Simulation summary

r²SCAN+U+rVV10 run on RbK2TiCl6 (P1) finished: nearest neighbours (Ti–Cl) = 2.44 Å, nearest neighbours (K–Cl) = 3.05 Å, nearest neighbours (Rb–Cl) = 3.10 Å
r2SCAN run on V3Rh3Ir2 (Immm) finished: states at the Fermi level per eV per atom of its element (V 3d) = 1.06, states at the Fermi level per eV per atom of its element (Rh 4d) = 0.50, states at the Fermi level per eV per atom of its element (Ir 5d) = 0.46
r2SCAN run on Ti2Mo (I4/mmm) finished: site moments (Ti) = 0.36 μB, site moments (Mo) = -0.15 μB
r2SCAN run on AgPdF6 (P-1) finished: elastic constant (C45) = 2.7 GPa, elastic constant (C46) = -5.3 GPa, elastic constant (C56) = 8.4 GPa
r2SCAN run on Ca6IrZn2 (P21/c) finished: volume = 31 Å³ per atom
r2SCAN run on Rb2YbNb2O7 (I4/mmm) finished: net moment = 0.0 μB per atom
r2SCAN run on NbRh4Ga3 (Pmma) finished: mean interband ε2 from 800 to 2500 nm = 36
r2SCAN run on LiV2O4 (R-3m) finished: Curie temperature = 280 K, mean field temperature = 633 K, Curie Weiss temperature = 633 K, magnon bandwidth = 317 meV [experiment: LiV2O4 (spinel, Fd-3m): Curie-Weiss temperature = -63 K (fit with constant chi0 term)]
r2SCAN run on Y2NiSn4 (Amm2) finished: field gradient Vzz (Ni) = -1.22 ×10²¹ V/m², field gradient's asymmetry (Ni) = 0.76, quadrupole coupling size (Ni) = 4.77 MHz, highest NQR line (Ni) = 2.60 MHz
HSE06 run on Na2CuCoF6 (P21/c) finished: calculated least direct gap = 3.53 eV
r2SCAN run on Zr2NbAu (P4/mmm) finished: absorption of a small sphere in water (400 to 700 nm) = 16 μm²/μm³, absorption of a small sphere in water (700 to 1350 nm) = 4.6 μm²/μm³
r2SCAN run on YZnGa5 (P4/mmm) finished: states at the Fermi level = 0.30 per eV per atom